Computed values

* interstitial F at the coincidence interface of tetragonal MoSi2(110) with Ta-terminated WC-type TaN(0001), most stable site, one solute atom per 0.71 nm², matched at 4:9 surface cells, rotated by 0.1°, TaN strained by 2.8% and 2.5%: r2SCAN (remark: an idealized interface, with no sites tried inside the TaN) closest F-Ta separation at the solute atom 2.00 Å, closest F-N separation at the solute atom 2.47 Å, closest F-Si separation at the solute atom 2.67 Å, closest F-Mo separation at the solute atom 2.71 Å, QTAIM charge of the F solute -0.81 e, site volume of the F solute from Voronoi tessellation 11.1 Å3